According to TASK, SrAu2GeS2Se2 (C2, no. 5) has a CBM effective mass of 0.64 m₀. At the DFT-PBEsol level, Zn5S2SeTe2 (R3m, no. 160) shows a CBM effective mass of 0.10 m₀. According to WC, CaPdSb2O6 (R3) has a CBM effective mass of 1.02 m₀. According to DFT-PBEsol, Mg2BiAsP2 (P1) has a CBM effective mass of 0.15 m₀. At the TASK level, K3Ag3AsP (R3m, no. 160) shows a CBM effective mass of 0.33 m₀. At the TASK level, Cs2SiClBr5 (I4mm) shows a CBM effective mass of 0.79 m₀. At the DFT (r2SCAN) level, Cd4HgSeTe4 (R3m, no. 160) shows a CBM effective mass of 0.05 m₀. According to DFT (r2SCAN), Na3WO3F3 (R3, no. 146) has a CBM effective mass of 2.65 m₀. According to DFT (r2SCAN), TiSiO4 (I-4m2) (remark: doubtful) has a CBM effective mass of 3.84 m₀. At the DFT (r2SCAN) level, BeGeN2 (I-42d) shows a CBM effective mass of 0.37 m₀. At the AM05 level, Zn7S2Se3Te2 (R3m, no. 160) shows a CBM effective mass of 0.11 m₀. According to r²SCAN+D3(BJ), Ga4TeSeS2 (Cm, no. 8) (remark: doubtful) has a CBM effective mass of 0.22 m₀.